Calculated properties

r²SCAN with HSE06 band edges gives Ga on Si's site in BaRh2Si9 [C2/c] (site 8f at 0.0 0.34 0.52, in the growth that favours it most) a formation energy in the 0 charge state with the Fermi level at the valence band maximum of 0.79 eV and a formation energy in the -1 charge state with the Fermi level at the valence band maximum of 0.79 eV.
r²SCAN with HSE06 band edges predicts that interstitial N in Ca4TiN4 [P-1] (in the growth that favours it most) has a formation energy in the -3 charge state with the Fermi level at the valence band maximum of 8.41 eV.
r²SCAN+rVV10 with HSE06 band edges gives antisite Sn on the Ba sublattice in orthorhombic BaAg2SnSe4 [I222] (under the most favorable growth conditions for the defect) (remark: further charges may be stable) a formation energy in the 0 charge state with the Fermi level at the valence band maximum of 0.77 eV.
r²SCAN with HSE06 band edges predicts that a Mg atom occupying a Cu lattice site in monoclinic Cu3POSe3 [Cm] (4b site (0.17, 0.28, 0.59), under growth conditions most favorable to the defect) has a formation energy in the +1 charge state with the Fermi level at the valence band maximum of 3.26 eV and a formation energy in the -1 charge state with the Fermi level at the valence band maximum of 4.93 eV.
r²SCAN+rVV10 with HSE06 band edges gives a Se-site vacancy in monoclinic Ag2HgSnSeS3 [Cm] (under the most favorable growth conditions for the defect) (remark: further charges may be stable) a formation energy in the +2 charge state with the Fermi level at the valence band maximum of 1.60 eV, a formation energy in the +1 charge state with the Fermi level at the valence band maximum of 1.30 eV and a formation energy in the 0 charge state with the Fermi level at the valence band maximum of 1.19 eV.
r²SCAN with HSE06 band edges predicts that a Be self-interstitial in wurtzite beryllium telluride [P6_3mc] (under the most favorable growth conditions for the defect) has a formation energy in the +2 charge state with the Fermi level at the valence band maximum of 1.15 eV, a formation energy in the +1 charge state with the Fermi level at the valence band maximum of 2.37 eV, a formation energy in the 0 charge state with the Fermi level at the valence band maximum of 4.11 eV, a formation energy in the -1 charge state with the Fermi level at the valence band maximum of 6.18 eV, a formation energy in the -2 charge state with the Fermi level at the valence band maximum of 8.88 eV and a formation energy in the -3 charge state with the Fermi level at the valence band maximum of 11.79 eV.
r²SCAN with HSE06 band edges gives a Ba atom occupying a K lattice site in orthorhombic KNa2BO3 [Pmmn] (under the most favorable growth conditions for the defect) a formation energy in the +1 charge state with the Fermi level at the valence band maximum of -2.39 eV and a formation energy in the 0 charge state with the Fermi level at the valence band maximum of 2.11 eV.
r²SCAN+rVV10 with HSE06 band edges predicts that H at an interstitial site in monoclinic CuMgInTe3 [Cm] (under the most favorable growth conditions for the defect) has a formation energy in the +1 charge state with the Fermi level at the valence band maximum of 1.10 eV, a formation energy in the 0 charge state with the Fermi level at the valence band maximum of 1.94 eV and a formation energy in the -1 charge state with the Fermi level at the valence band maximum of 2.38 eV.
r²SCAN with HSE06 band edges predicts that a F atom occupying an O lattice site in brannerite-type zinc metavanadate (Wyckoff position 4i (0.35, 0, 0.89), at the chemical potential limit that most favours the defect) has a formation energy in the +1 charge state with the Fermi level at the valence band maximum of -2.07 eV and a formation energy in the 0 charge state with the Fermi level at the valence band maximum of 0.30 eV.
r²SCAN with HSE06 band edges gives a Tm atom occupying an Ag lattice site in tetragonal Ag2MgSnS4 [I-4] (2c site (0, 0.5, 0.25), most favorable growth conditions for this defect) a formation energy in the +2 charge state with the Fermi level at the valence band maximum of 0.04 eV and a formation energy in the 0 charge state with the Fermi level at the valence band maximum of 3.01 eV.
r²SCAN with HSE06 band edges gives an O atom occupying a S lattice site in 8H-zinc sulphide [P6_3mc] (Wyckoff 2b, x = 1/3, y = 2/3, z = 0.84, at the chemical potential limit most favourable to the defect) a formation energy in the 0 charge state with the Fermi level at the valence band maximum of 0.62 eV, a formation energy in the -1 charge state with the Fermi level at the valence band maximum of 4.34 eV and a formation energy in the -2 charge state with the Fermi level at the valence band maximum of 8.29 eV.
r²SCAN with HSE06 band edges predicts that a Ga atom occupying a Si lattice site in hexagonal tungsten disilicide (under the most favorable growth conditions for the defect) (remark: Its formation energy is below zero at every Fermi level, so either the crystal takes up this defect in bulk, or a competing phase that would limit it isn't listed) has a formation energy in the 0 charge state with the Fermi level at the valence band maximum of -0.14 eV and a formation energy in the -1 charge state with the Fermi level at the valence band maximum of -0.14 eV.